C5H14Cl2N2O3Pt [P-1] was studied in r2SCAN+rVV10, where its mean atoms-in-molecules (AIM) charge on N equals -0.58 e, its mean atoms-in-molecules (AIM) charge on H equals 0.25 e, its mean atoms-in-molecules (AIM) charge on Pt equals 0.67 e, its mean atoms-in-molecules (AIM) charge on C equals 0.17 e, its mean atoms-in-molecules (AIM) charge on O equals -0.92 e and its mean atoms-in-molecules (AIM) charge on Cl equals -0.52 e.
Sc5SiS4 [I4/m] was studied in r2SCAN meta-GGA, where its mean atoms-in-molecules (AIM) charge on Sc equals 1.63 e, its mean atoms-in-molecules (AIM) charge on Si equals -1.96 e and its mean atoms-in-molecules (AIM) charge on S equals -1.55 e.